First-principles data

At the DFT-PBEsol level, Ga₃In₃LaLi (P4̄m2) shows a density of 6.763 g/cm³, a mean distance to the nearest neighbour of 3.047 Å, a mean distance from In to its 12 nearest neighbours of 3.101 Å and a mean distance from Ga to its 12 nearest neighbours of 3.141 Å.

At the DFT-PBEsol level, Al7InSb7As (Cm) shows a density of 4.395 g/cm³, a mean distance to the nearest neighbour of 2.615 Å, a lattice constant a of 8.705 Å, a lattice constant b of 17.39 Å, a lattice constant c of 7.524 Å and a β of the conventional cell of 125.2 °.

At the DFT (LDA) level, Zr₅AsSb₃ (P6₃/mcm) shows a density of 8.183 g/cm³, a mean distance to the nearest neighbour of 2.801 Å, a lattice constant a of 8.497 Å, a lattice constant c of 5.818 Å and a mean distance from As to its 8 nearest neighbours of 2.730 Å.

According to DFT-PBEsol, Li2AgCu2Cl5 (C2/m) has a density of 3.430 g/cm³, a mean distance to the nearest neighbour of 2.323 Å, a lattice constant a of 13.10 Å, a lattice constant b of 4.032 Å, a lattice constant c of 9.187 Å and a β of the conventional cell of 121.7 °.

At the DFT-PBE level, Sn₅SiGe₆ (P31m) shows a density of 5.150 g/cm³, a mean distance to the nearest neighbour of 2.576 Å, a lattice constant a of 7.456 Å, a lattice constant c of 7.081 Å, a mean distance from Si to its 4 nearest neighbours of 2.451 Å and a mean distance from Sn to its 4 nearest neighbours of 2.685 Å.

According to DFT-PBEsol, Ni₄Rh (Immm) has a density of 10.07 g/cm³, a mean distance to the nearest neighbour of 2.442 Å, a lattice constant a of 2.532 Å, a lattice constant b of 3.509 Å, a lattice constant c of 12.54 Å and a mean distance from Ni to its 12 nearest neighbours of 2.501 Å.

According to DFT-PBEsol, CoAl₃ (Pm3̄m) has a density of 4.361 g/cm³, a mean distance to the nearest neighbour of 2.660 Å, a lattice constant a of 3.762 Å, a mean distance from Al to its 12 nearest neighbours of 2.660 Å and a mean distance from Co to its 12 nearest neighbours of 2.660 Å.

According to DFT-PBEsol, Ru₃AlZr₂ (P3̄m1) has a density of 9.051 g/cm³, a mean distance to the nearest neighbour of 2.662 Å, a lattice constant a of 4.487 Å, a lattice constant c of 5.395 Å, a mean distance from Zr to its 8 nearest neighbours of 2.729 Å and a mean distance from Al to its 8 nearest neighbours of 2.738 Å.